Calculated properties

AlBrI3(ads) → AlBrI2(ads) + I(ads) on Al3Sc(111) with mixed Al/Sc termination; rev-vdW-DF2; TS Al···I distance (bond cleavage): 2.75 Å; abs(ν_imag) at the TS, rigid slab: 58 1/cm; q_ads(TS), net Bader charge: -0.84 e; E_ZPE(TS) − E_ZPE(IS): -0.01 eV
splitting of chemisorbed AlF2I into adsorbed AlF2 and an iodine adatom on Al-terminated Al3Ta(110); rev-vdW-DF2; TS Al···I distance (bond cleavage): 3.40 Å; abs(ν_imag) at the TS, rigid slab: 41 1/cm; q_ads(TS), net Bader charge: -1.08 e; E_ZPE(TS) − E_ZPE(IS): -0.01 eV
the reaction AlHI2* → AlHI* + I* on Al/Ir-terminated IrAl(110); rev-vdW-DF2 (remark: the barrier may be too low, as DFT didn't follow the whole path); TS Al···I distance (bond cleavage): 3.28 Å; abs(ν_imag) at the TS, rigid slab: 22 1/cm; q_ads(TS), net Bader charge: 0.48 e; E_ZPE(TS) − E_ZPE(IS): -0.02 eV
AlHI(ads) → AlH(ads) + I(ads) on RhAl(110) with mixed Al/Rh termination; rev-vdW-DF2; TS Al···I distance (bond cleavage): 2.73 Å; abs(ν_imag) at the TS, rigid slab: 33 1/cm; q_ads(TS), net Bader charge: 0.51 e; E_ZPE(TS) − E_ZPE(IS): -0.01 eV
the reaction Al(C2H5)I* → Al(C2H5)* + I* on Al-terminated Al3Ti(110); rev-vdW-DF2; TS Al···I distance (bond cleavage): 3.22 Å; abs(ν_imag) at the TS, rigid slab: 21 1/cm; q_ads(TS), net Bader charge: -0.61 e; E_ZPE(TS) − E_ZPE(IS): 0.00 eV
the reaction Al(iPr-amd)I* → Al(iPr-amd)* + I* on Al/Ni-terminated NiAl(110), iPr-amd: N,N'-diisopropylacetamidinate; rev-vdW-DF2; TS Al···I distance (bond cleavage): 4.06 Å; abs(ν_imag) at the TS, rigid slab: 16 1/cm; q_ads(TS), net Bader charge: 0.41 e; E_ZPE(TS) − E_ZPE(IS): -0.01 eV
AlI4* → AlI3* + I* on the Al-terminated θ-CuAl2(001) surface; rev-vdW-DF2; TS Al···I distance (bond cleavage): 4.06 Å; abs(ν_imag) at the TS, rigid slab: 11 1/cm; q_ads(TS), net Bader charge: -1.84 e; E_ZPE(TS) − E_ZPE(IS): 0.01 eV
elementary step AlH(CH3)I* → AlH(CH3)* + I* on the Al-terminated (110) surface of γ-TiAl; rev-vdW-DF2; TS Al···I distance (bond cleavage): 3.35 Å; abs(ν_imag) at the TS, rigid slab: 27 1/cm; q_ads(TS), net Bader charge: -1.17 e; E_ZPE(TS) − E_ZPE(IS): -0.01 eV